{"compound": "In2Al5As6Sb", "space_group": "R3m, #160", "system": "-0.75% biaxial strain in the (0001) plane", "method": "sX-LDA", "remark": "doubtful: the gap is so narrow that the bands may be crossed or inverted", "calculated smallest direct gap [eV]": 0.017}
{"compound": "CdAlPS", "space_group": "R3m, #160", "method": "B1WC", "calculated smallest direct gap [eV]": 2.739}
{"compound": "ZrSnPtS6", "space_group": "Cm", "method": "r²SCAN", "calculated smallest direct gap [eV]": 1.602}
{"compound": "NaCdP", "space_group": "P4/nmm, #129", "method": "HSE", "calculated smallest direct gap [eV]": 0.952}
{"compound": "Al2Se2Te", "space_group": "I41md, #109", "system": "at 2 GPa", "method": "OFR2", "calculated smallest direct gap [eV]": 2.582}
{"compound": "HfSn2S4Se2", "space_group": "Cm, #8", "system": "+2.4% biaxial strain in the (001) plane, other dimensions held", "method": "PBEsol0", "calculated smallest direct gap [eV]": 2.051}
{"compound": "CsIF6", "space_group": "R-3, #148", "system": "+1% biaxial strain in the (10-10) plane", "method": "GW (G0W0 from HSE06)", "calculated smallest direct gap [eV]": 7.432}
{"compound": "ordered Lu2Se1.5S1.5", "space_group": "Pmc21, #26", "method": "HISS", "calculated smallest direct gap [eV]": 1.940}
{"compound": "InSiCN", "space_group": "P3m1, #156", "method": "r²SCAN", "calculated smallest direct gap [eV]": 1.907}
{"compound": "MgCd2S2Se", "space_group": "I-4m2, #119", "system": "+0.8% biaxial strain in the (001) plane", "method": "HSE", "calculated smallest direct gap [eV]": 2.406}
{"compound": "BaSc2S2Se2", "space_group": "Cccm, #66", "method": "r²SCAN", "calculated smallest direct gap [eV]": 2.832}
{"compound": "In3GaSe3S", "space_group": "R3m", "method": "PBE0", "calculated smallest direct gap [eV]": 1.879}
{"compound": "SrS2", "space_group": "I4/mcm, #140", "method": "HSE12", "calculated smallest direct gap [eV]": 3.338}
{"compound": "RhAsSe", "space_group": "P213", "method": "MN12-SX", "calculated smallest direct gap [eV]": 2.292}
{"compound": "Cs3La3S3Te2Se", "space_group": "Cm", "method": "r²SCAN+SOC", "calculated smallest direct gap [eV]": 2.346}
{"compound": "TiSi2C3", "space_group": "P3m1, #156", "system": "at 10 GPa", "method": "HSE", "calculated smallest direct gap [eV]": 1.804}